* gaseous SiF2ClI, name: chlorodifluoroiodosilane: ωB97M-V//ωB97X-D3(BJ) Si 3s weight in the excess-electron MO of the relaxed anion 30 %, I 5p weight in the excess-electron MO of the relaxed anion 29 %, Si 3p weight in the excess-electron MO of the relaxed anion 17 %, Cl 3p weight in the excess-electron MO of the relaxed anion 13 %, F 2p weight in the excess-electron MO of the relaxed anion 4 %, contribution from outside the free atoms' occupied shells to the extra electron's orbital in the optimised anion 5 %
* gaseous SiCl2(NCO), name: dichloro(isocyanato)silicon: ωB97M-V//ωB97X-D3(BJ) Si 3s weight in the excess-electron MO of the relaxed anion 32 %, Si 3p weight in the excess-electron MO of the relaxed anion 31 %, Cl 3p weight in the excess-electron MO of the relaxed anion 24 %, N 2p weight in the excess-electron MO of the relaxed anion 4 %, rms radius of the anion orbital holding the extra electron after geometry relaxation 2.0 Å